Relaxed structures from a DFT study of Ni(CH3N(CH2)CH2CH2N(CH3)CH3)Cl2 adsorbed on Al-terminated Ni2Al3(10-11)

They can include metastable forms and reference structures, such as a clean host or a free molecule. Learned potentials proposed many of the starting structures, and made any amorphous part.

A slab (Al96C6Cl2H15N2Ni49), relaxed in rev-vdW-DF2 with the first 80 atoms held:
170
Lattice="14.4624 0 0 -5.5086 13.3723 0 0 0 27.5" pbc="T T F"
Al 3.022 0.398 6
Al 11.372 2.069 6
Al 5.26 3.741 6
Al -0.852 5.412 6
Al 7.498 7.084 6
Al 1.386 8.755 6
Al 9.737 10.427 6
Al 3.625 12.099 6
Al 5.679 1.039 6.108
Al 8.526 1.554 6.054
Al -0.432 2.711 6.108
Al 2.414 3.226 6.054
Al 7.918 4.382 6.108
Al 10.764 4.897 6.054
Al 1.806 6.054 6.108
Al 4.652 6.569 6.054
Al 10.156 7.725 6.108
Al -1.46 8.24 6.054
Al 4.044 9.397 6.108
Al 6.891 9.912 6.054
Al -2.068 11.068 6.108
Al 0.779 11.583 6.054
Al 6.283 12.74 6.108
Al -5.333 13.255 6.054
Ni 1.365 1.507 7.418
Ni 9.716 3.178 7.418
Ni 3.604 4.85 7.418
Ni -2.508 6.521 7.418
Ni 5.842 8.193 7.418
Ni -0.27 9.864 7.418
Ni 8.081 11.536 7.418
Ni 1.969 13.207 7.418
Ni 10.133 0.478 7.528
Ni 4.022 2.149 7.528
Ni 12.372 3.821 7.528
Ni 6.26 5.492 7.528
Ni 0.148 7.164 7.528
Ni 8.498 8.835 7.528
Ni 2.386 10.507 7.528
Ni -3.725 12.178 7.528
Al 5.819 0.945 8.839
Al -0.292 2.617 8.839
Al 8.058 4.288 8.839
Al 1.946 5.96 8.839
Al 10.296 7.631 8.839
Al 4.184 9.303 8.839
Al -1.928 10.974 8.839
Al 6.423 12.646 8.839
Al 2.973 0.43 8.892
Al 8.477 1.587 8.946
Al 11.324 2.102 8.892
Al 2.365 3.258 8.946
Al 5.212 3.773 8.892
Al 10.716 4.929 8.946
Al -0.9 5.445 8.892
Al 4.604 6.601 8.946
Al 7.45 7.116 8.892
Al -1.508 8.273 8.946
Al 1.338 8.788 8.892
Al 6.843 9.944 8.946
Al 9.689 10.459 8.892
Al 0.73 11.616 8.946
Al 3.577 12.131 8.892
Al -5.381 13.287 8.946
Ni 10.275 0.383 10.257
Ni 4.163 2.054 10.257
Ni 12.514 3.726 10.257
Ni 6.402 5.397 10.257
Ni 0.29 7.069 10.257
Ni 8.64 8.74 10.257
Ni 2.529 10.412 10.257
Ni -3.583 12.083 10.257
Ni 12.932 1.025 10.366
Ni 6.82 2.696 10.366
Ni 0.708 4.368 10.366
Ni 9.058 6.04 10.366
Ni 2.946 7.711 10.366
Ni -3.166 9.383 10.366
Ni 5.185 11.054 10.366
Ni -0.927 12.726 10.366
Al 8.616 1.502 11.644
Al 2.49 3.168 11.635
Al 10.849 4.858 11.637
Al 4.723 6.51 11.635
Al -1.386 8.186 11.64
Al 6.972 9.862 11.64
Al 5.809 0.95 11.702
Al -0.315 2.633 11.724
Al 8.037 4.316 11.721
Al 1.918 5.978 11.713
Al 7.394 7.137 11.746
Al 4.152 9.322 11.711
Al 0.85 11.519 11.651
Al 6.394 12.665 11.704
Al -5.235 13.203 11.677
Al 2.947 0.463 11.807
Al 11.289 2.134 11.771
Al 5.181 3.794 11.79
Al -0.931 5.471 11.767
Al 10.234 7.678 11.788
Al 1.299 8.806 11.761
Al 9.647 10.492 11.78
Al -1.989 11.001 11.772
Al 3.534 12.155 11.768
Ni 13.093 0.912 13.197
Ni 7.012 2.584 13.191
Ni 0.889 4.254 13.192
Ni 9.255 5.942 13.231
Ni -2.574 6.564 13.235
Ni 3.128 7.59 13.201
Ni 5.756 8.255 13.244
Ni -0.334 9.911 13.234
Ni 5.356 10.929 13.194
Ni 7.984 11.608 13.223
Ni -0.775 12.601 13.24
Ni 1.287 1.544 13.277
Ni 9.632 3.23 13.268
Ni 3.519 4.909 13.271
Ni -2.983 9.245 13.253
Ni 1.894 13.263 13.269
Al 5.595 1.086 14.427
Al 8.795 1.375 14.428
Al 2.681 3.022 14.397
Al 11.041 4.711 14.397
Al 4.97 6.369 14.399
Al 7.554 7.14 14.422
Al -1.177 8.052 14.415
Al 7.194 9.751 14.41
Al 1.017 11.424 14.439
Al 11.396 2.061 14.484
Al -0.45 2.726 14.5
Al 5.262 3.694 14.508
Al 7.836 4.461 14.47
Al -0.837 5.384 14.472
Al 1.739 6.101 14.466
Al 1.413 8.76 14.465
Al 3.998 9.427 14.472
Al 9.8 10.499 14.483
Al 3.635 12.076 14.475
Al 6.222 12.767 14.463
Al -5.186 13.123 14.543
Al 2.953 0.286 14.592
Al 10.261 7.686 14.739
Al -1.998 10.989 14.657
Ni -3.73 12.063 16.097
C 10.276 7.165 16.72
H 9.481 9.548 16.721
H 11.005 6.334 16.794
Cl 3.02 0.735 16.858
Cl -1.565 10.8 16.856
H 9.275 6.711 16.957
H 7.886 11.007 17.041
H 7.906 12.749 17.41
N 10.646 8.166 17.709
C 9.642 9.208 17.762
C 8.198 11.756 17.781
N -4.799 11.717 17.974
H 8.654 8.799 18.097
H 0.79 0.389 18.529
C 10.047 10.417 18.6
H -3.325 10.428 18.723
H 7.673 11.561 18.736
H -2.76 6.83 18.93
C -4.452 12.782 18.943
C 10.908 7.584 19.019
H -3.373 12.765 19.138
H 10.003 7.09 19.444
H 9.581 10.375 19.605
H -3.214 8.354 19.726
H -5 12.621 19.89

A slab (Al96C6Cl2H15N2Ni49), relaxed in rev-vdW-DF2 with the first 80 atoms held:
170
Lattice="14.4624 0 0 -5.5086 13.3723 0 0 0 27.5" pbc="T T F"
Al 3.022 0.398 6
Al 11.372 2.069 6
Al 5.26 3.741 6
Al -0.852 5.412 6
Al 7.498 7.084 6
Al 1.386 8.755 6
Al 9.737 10.427 6
Al 3.625 12.099 6
Al 5.679 1.039 6.107
Al 8.526 1.554 6.054
Al -0.432 2.711 6.107
Al 2.414 3.226 6.054
Al 7.918 4.382 6.107
Al 10.764 4.897 6.054
Al 1.806 6.054 6.107
Al 4.652 6.569 6.054
Al 10.156 7.725 6.107
Al -1.46 8.24 6.054
Al 4.044 9.397 6.107
Al 6.891 9.912 6.054
Al -2.068 11.068 6.107
Al 0.779 11.583 6.054
Al 6.283 12.74 6.107
Al -5.333 13.255 6.054
Ni 1.365 1.507 7.418
Ni 9.716 3.178 7.418
Ni 3.604 4.85 7.418
Ni -2.508 6.521 7.418
Ni 5.842 8.193 7.418
Ni -0.27 9.864 7.418
Ni 8.081 11.536 7.418
Ni 1.969 13.207 7.418
Ni 10.133 0.478 7.528
Ni 4.022 2.149 7.528
Ni 12.372 3.821 7.528
Ni 6.26 5.492 7.528
Ni 0.148 7.164 7.528
Ni 8.498 8.835 7.528
Ni 2.386 10.507 7.528
Ni -3.725 12.178 7.528
Al 5.819 0.945 8.839
Al -0.292 2.617 8.839
Al 8.058 4.288 8.839
Al 1.946 5.96 8.839
Al 10.296 7.631 8.839
Al 4.184 9.303 8.839
Al -1.928 10.974 8.839
Al 6.423 12.646 8.839
Al 2.973 0.43 8.892
Al 8.477 1.587 8.946
Al 11.324 2.102 8.892
Al 2.365 3.258 8.946
Al 5.212 3.773 8.892
Al 10.716 4.929 8.946
Al -0.9 5.445 8.892
Al 4.604 6.601 8.946
Al 7.45 7.116 8.892
Al -1.508 8.273 8.946
Al 1.338 8.788 8.892
Al 6.843 9.944 8.946
Al 9.689 10.459 8.892
Al 0.73 11.616 8.946
Al 3.577 12.131 8.892
Al -5.381 13.287 8.946
Ni 10.275 0.383 10.257
Ni 4.163 2.054 10.257
Ni 12.514 3.726 10.257
Ni 6.402 5.397 10.257
Ni 0.29 7.069 10.257
Ni 8.64 8.74 10.257
Ni 2.529 10.412 10.257
Ni -3.583 12.083 10.257
Ni 12.932 1.025 10.366
Ni 6.82 2.696 10.366
Ni 0.708 4.368 10.366
Ni 9.058 6.04 10.366
Ni 2.946 7.711 10.366
Ni -3.166 9.383 10.366
Ni 5.185 11.054 10.366
Ni -0.927 12.726 10.366
Al 8.611 1.486 11.649
Al 2.497 3.173 11.646
Al 10.847 4.846 11.64
Al -5.262 13.195 11.648
Al 5.79 0.959 11.72
Al -0.302 2.624 11.701
Al 8.044 4.29 11.695
Al 1.895 5.994 11.746
Al 4.738 6.529 11.652
Al 10.28 7.637 11.688
Al -1.339 8.163 11.711
Al 4.179 9.31 11.719
Al 6.986 9.838 11.714
Al -1.916 10.982 11.671
Al 0.858 11.532 11.651
Al 6.4 12.659 11.716
Al 2.928 0.452 11.784
Al 11.293 2.125 11.782
Al 5.182 3.796 11.78
Al -0.948 5.455 11.759
Al 7.412 7.136 11.828
Al 1.306 8.836 11.77
Al 9.646 10.493 11.772
Al 3.543 12.146 11.784
Ni -3.008 9.29 13.078
Ni 13.109 0.931 13.209
Ni 6.999 2.569 13.18
Ni 0.889 4.263 13.196
Ni 9.216 5.908 13.187
Ni 3.089 7.59 13.195
Ni 5.355 10.937 13.226
Ni -0.748 12.616 13.216
Ni 1.264 1.569 13.302
Ni 9.643 3.232 13.276
Ni 3.545 4.902 13.256
Ni -2.552 6.616 13.277
Ni 5.767 8.287 13.348
Ni -0.411 9.889 13.315
Ni 7.972 11.583 13.254
Ni 1.877 13.24 13.29
Al 8.762 1.387 14.437
Al -0.576 2.866 14.425
Al 2.685 3.063 14.429
Al 7.852 4.438 14.432
Al 11.122 4.715 14.375
Al -0.724 5.631 14.434
Al 4.922 6.42 14.422
Al 10.145 7.731 14.389
Al 1.214 8.56 14.445
Al -2.235 11.155 14.364
Al 1.082 11.307 14.4
Al -5.073 13.028 14.414
Al 3.034 0.412 14.497
Al 5.615 1.099 14.477
Al 11.364 2.036 14.5
Al 5.309 3.761 14.496
Al 3.882 9.443 14.458
Al 9.686 10.338 14.467
Al 3.653 12.103 14.497
Al 6.256 12.775 14.482
Al 1.876 6.007 14.571
Al 7.545 7.162 14.635
Al 7.03 9.863 14.728
Al -1.577 8.294 14.832
Ni 8.876 8.717 15.997
H 10.734 6.334 16.64
H -2.367 9.926 16.622
C -2.265 8.823 16.711
Cl 7.657 6.877 16.951
Cl 7.125 10.3 16.965
N 10.886 8.35 17.256
H -1.433 6.466 17.434
H -1.49 8.683 17.491
C 10.92 6.895 17.577
H 12.061 5.21 18.223
C -2.253 6.319 18.157
H 10.056 6.68 18.218
H -4.059 10.2 18.154
C 10.537 9.152 18.457
H 0.206 6.896 18.908
H 9.587 8.789 18.877
H -3.128 9.087 19.217
N -1.829 6.877 19.434
C -0.443 6.527 19.716
H -0.291 5.428 19.808
H 10.728 6.789 20.339
C 11.762 6.471 20.528
H 11.762 5.367 20.677
H -0.125 6.996 20.658
H -2.366 6.944 21.461

A slab (Al96C6Cl2H15N2Ni49), relaxed in rev-vdW-DF2 with the first 80 atoms held:
170
Lattice="14.4624 0 0 -5.5086 13.3723 0 0 0 27.5" pbc="T T F"
Al 3.022 0.398 6
Al 11.372 2.069 6
Al 5.26 3.741 6
Al -0.852 5.412 6
Al 7.498 7.084 6
Al 1.386 8.755 6
Al 9.737 10.427 6
Al 3.625 12.099 6
Al 5.679 1.039 6.108
Al 8.526 1.554 6.054
Al -0.432 2.711 6.108
Al 2.414 3.226 6.054
Al 7.918 4.382 6.108
Al 10.764 4.897 6.054
Al 1.806 6.054 6.108
Al 4.652 6.569 6.054
Al 10.156 7.725 6.108
Al -1.46 8.24 6.054
Al 4.044 9.397 6.108
Al 6.891 9.912 6.054
Al -2.068 11.068 6.108
Al 0.779 11.583 6.054
Al 6.283 12.74 6.108
Al -5.333 13.255 6.054
Ni 1.365 1.507 7.418
Ni 9.716 3.178 7.418
Ni 3.604 4.85 7.418
Ni -2.508 6.521 7.418
Ni 5.842 8.193 7.418
Ni -0.27 9.864 7.418
Ni 8.081 11.536 7.418
Ni 1.969 13.207 7.418
Ni 10.133 0.478 7.528
Ni 4.022 2.149 7.528
Ni 12.372 3.821 7.528
Ni 6.26 5.492 7.528
Ni 0.148 7.164 7.528
Ni 8.498 8.835 7.528
Ni 2.386 10.507 7.528
Ni -3.725 12.178 7.528
Al 5.819 0.945 8.839
Al -0.292 2.617 8.839
Al 8.058 4.288 8.839
Al 1.946 5.96 8.839
Al 10.296 7.631 8.839
Al 4.184 9.303 8.839
Al -1.928 10.974 8.839
Al 6.423 12.646 8.839
Al 2.973 0.43 8.892
Al 8.477 1.587 8.946
Al 11.324 2.102 8.892
Al 2.365 3.258 8.946
Al 5.212 3.773 8.892
Al 10.716 4.929 8.946
Al -0.9 5.445 8.892
Al 4.604 6.601 8.946
Al 7.45 7.116 8.892
Al -1.508 8.273 8.946
Al 1.338 8.788 8.892
Al 6.843 9.944 8.946
Al 9.689 10.459 8.892
Al 0.73 11.616 8.946
Al 3.577 12.131 8.892
Al -5.381 13.287 8.946
Ni 10.275 0.383 10.257
Ni 4.163 2.054 10.257
Ni 12.514 3.726 10.257
Ni 6.402 5.397 10.257
Ni 0.29 7.069 10.257
Ni 8.64 8.74 10.257
Ni 2.529 10.412 10.257
Ni -3.583 12.083 10.257
Ni 12.932 1.025 10.366
Ni 6.82 2.696 10.366
Ni 0.708 4.368 10.366
Ni 9.058 6.04 10.366
Ni 2.946 7.711 10.366
Ni -3.166 9.383 10.366
Ni 5.185 11.054 10.366
Ni -0.927 12.726 10.366
Al 8.601 1.492 11.636
Al 10.858 4.853 11.639
Al 4.754 6.519 11.633
Al -5.246 13.197 11.64
Al 5.8 0.959 11.72
Al -0.312 2.636 11.715
Al 2.493 3.17 11.659
Al 8.025 4.304 11.707
Al 1.94 5.964 11.688
Al 10.297 7.635 11.703
Al -1.375 8.169 11.68
Al 4.144 9.347 11.745
Al 6.966 9.856 11.655
Al -1.956 10.985 11.711
Al 0.866 11.52 11.674
Al 6.41 12.647 11.701
Al 2.936 0.455 11.772
Al 11.292 2.125 11.79
Al 5.171 3.797 11.767
Al -0.927 5.467 11.837
Al 7.422 7.149 11.764
Al 1.292 8.812 11.772
Al 9.651 10.477 11.776
Al 3.55 12.158 11.821
Ni 3.151 7.61 13.122
Ni 13.117 0.905 13.177
Ni 6.994 2.583 13.189
Ni 9.621 3.231 13.249
Ni 0.868 4.273 13.243
Ni 9.207 5.92 13.155
Ni 5.77 8.244 13.24
Ni -2.999 9.256 13.209
Ni -0.766 12.621 13.192
Ni 1.29 1.565 13.27
Ni 3.523 4.901 13.264
Ni -2.555 6.59 13.321
Ni -0.4 9.902 13.251
Ni 5.337 10.931 13.265
Ni 8.002 11.591 13.271
Ni 1.889 13.242 13.291
Al 8.81 1.346 14.395
Al 2.652 3.075 14.449
Al 10.992 4.735 14.39
Al 1.743 6.184 14.391
Al 4.87 6.421 14.43
Al 10.07 7.749 14.427
Al 7.142 9.735 14.434
Al 6.189 12.807 14.424
Al -5.062 13.079 14.419
Al 3.049 0.406 14.484
Al 5.649 1.073 14.484
Al 11.386 2.063 14.514
Al -0.504 2.741 14.467
Al 5.277 3.737 14.471
Al 7.869 4.413 14.474
Al 7.489 7.052 14.471
Al 1.415 8.795 14.452
Al 9.749 10.412 14.484
Al -2.134 11.11 14.469
Al 0.929 11.428 14.491
Al -1.234 8.112 14.625
Al 4.063 9.307 14.625
Al 3.565 11.986 14.629
Al -0.85 5.395 14.684
Ni 2.339 10.364 16.047
C -0.891 6.044 16.64
N -1.176 7.544 16.706
H -0.774 10.096 16.717
Cl 4.114 8.68 16.84
H 11.209 7.191 16.881
Cl 3.794 12.152 16.946
H 0.862 7.992 16.956
H -1.679 5.524 17.21
H 0.059 5.852 17.161
H 0.009 12.236 17.157
H -2.752 8.839 17.339
C -2.473 7.778 17.388
C -0.085 8.201 17.485
C -0.273 9.705 17.622
N 0.996 10.459 17.77
C 0.618 11.875 18
H 1.52 12.49 18.08
H -2.417 7.449 18.441
H -0.036 7.709 18.474
H -0.925 9.939 18.487
H 2.057 8.94 18.813
H 0.02 11.964 18.928
C 1.738 9.979 18.957
H 2.636 10.596 19.087
H 1.106 10.053 19.864
